Computed values

orthorhombic intermetallic Co₉Cu₂Pd (Immm, orthorhombic) / PBEsol / density of states within about 0.4 eV of the Fermi energy 1.147 states/eV per atom / spin polarisation near the Fermi level -71.04 % / Hill shear modulus 97.41 GPa / E_VRH 254.7 GPa / ω_max(Γ) of the simulation cell 271.8 cm⁻¹ / max. atomic spin moment ms 1.732 μ_B
rhombohedral Pd₂PtTe₃Se₃ (R3, rhombohedral) / PBEsol / density of states within about 0.4 eV of the Fermi energy 0.421 states/eV per atom / Hill shear modulus 31.85 GPa / E_VRH 83.41 GPa / ω_max(Γ) of the simulation cell 197.5 cm⁻¹ / mixing enthalpy with respect to P3m1 PdTeSe and P3m1 PtTeSe 2.213 meV/atom / νH 0.309
C14 Be2Mo (P63/mmc) / PBEsol / density of states within about 0.4 eV of the Fermi energy 0.302 states/eV per atom
tetragonal intermetallic CaLa₂Zn (P4/mmm, tetragonal) / PBEsol+SOC / density of states within about 0.4 eV of the Fermi energy 1.235 states/eV per atom
SrCuCrAs2 (F222) / r2SCAN+rVV10 / density of states within about 0.4 eV of the Fermi energy 0.380 states/eV per atom / spin polarisation near the Fermi level 90.36 % / max. atomic spin moment ms 3.187 μ_B
Ti2Co (I4/mcm) / r2SCAN / density of states within about 0.4 eV of the Fermi energy 1.182 states/eV per atom / ω_max(Γ) of the simulation cell 300.9 cm⁻¹
orthorhombic SrCaNb₂B₈ (strontium calcium niobium boride) (Immm, orthorhombic) / BEEF-vdW / density of states within about 0.4 eV of the Fermi energy 0.282 states/eV per atom
monoclinic Nb₅Mo₃C₄ (niobium molybdenum carbide) (Cm, monoclinic) / HSE06 / density of states within about 0.4 eV of the Fermi energy 0.320 states/eV per atom / mixing enthalpy with respect to P3̄m1 Mo₂C and P3̄m1 Nb₂C -25.02 meV/atom
Ta3VRh4 (I4/mmm) / HSE06 / density of states within about 0.4 eV of the Fermi energy 0.675 states/eV per atom / ω_max(Γ) of the simulation cell 236.0 cm⁻¹ / mixing enthalpy with respect to P4/mmm VRh and P4/mmm TaRh -0.178 meV/atom
hexagonal Hf₅TiS₆ (hafnium titanium sulfide) (P6̄2m, hexagonal), under biaxial strain of +1% in the (0001) plane / r2SCAN / density of states within about 0.4 eV of the Fermi energy 0.130 states/eV per atom / strain energy per atom 2.902 meV/atom / ⟨σ∥⟩ (tension positive) 2.738 GPa
rhombohedral intermetallic Ni₃Ag₂AuIn₆ (R3̄, rhombohedral) / BEEF-vdW / density of states within about 0.4 eV of the Fermi energy 0.507 states/eV per atom / mixing enthalpy with respect to P3̄m1 NiAuIn₂ and P3̄m1 NiAgIn₂ 1.415 meV/atom
tetragonal intermetallic Hf₈AlPb₃ (P422, tetragonal) / LDA / density of states within about 0.4 eV of the Fermi energy 0.612 states/eV per atom